* tetragonal (P42/nmc) ZrO2 co-doped with Gd on 6.25% and Ti on 3.12% of the cation sites, with compensating vacancies on 1.56% of the O sites, zero pressure, one Zr29Gd2TiO63 SQS: HSE06 on r2SCAN+rVV10 geometries (remark: the same calculation in r2SCAN+rVV10 missed its lab check) relative energy with respect to the ferroelectric Pca2_1 phase -9.6 meV per formula unit
* Cu(111) surface carrying 18.2 adsorbed hydrogen atoms per nm², with no termination before adsorption, simulation cell with a 0.66 nm² cross-section parallel to the surface: r2SCAN+rVV10 mean net atomic charge (Bader) before modification, surface Cu that gains 3 added H neighbors -0.03 e, q_Cu from Bader analysis, averaged over surface Cu with 3 bonded added H, after modification 0.28 e, ⟨d(Cu–Cu)⟩ of the intact back bonds before modification for surface Cu bonded to 3 of the added H atoms 2.513 Å, mean Cu–Cu back-bond length after modification, intact back bonds of surface Cu bonded to 3 added H 2.537 Å
* the reaction H2O* + O* → 2 OH* on N/Ti-terminated TiN(100): optB88-vdW//rev-vdW-DF2 (remark: not checked against measurements) reaction energy with each species adsorbed separately -0.65 eV
* a-SiO2 surface at a coverage of 4.1 OH/nm², band of the rock of CH3 bonded to Si (mixed with the antisymmetric Si-C stretch of CH3 bonded to Si; the 2nd highest in wavenumber of 3 such; 2 modes per cell) at the reacting site after the step O-H* + SiMe3(OEt) → O-SiMe3* + EtOH, cell covering 1.5 square nanometres: r2SCAN+rVV10 (remark: one small patch, and a learned potential made the glass; the product may have lower forms) contribution of the assigned motion to the band 61 %